Computed values

An In atom (bonded to 5 O at 2.07 to 2.26 Å) in a-InGaZnO₄ (cooling rate 270 K/ps) (no defects, quench #2) was studied in r2SCAN with semicore states (remark: such values missed their lab check, which had only other elements; a learned potential made the glass), where its quadrupole coupling C_Q of ¹¹⁵In equals 145 MHz.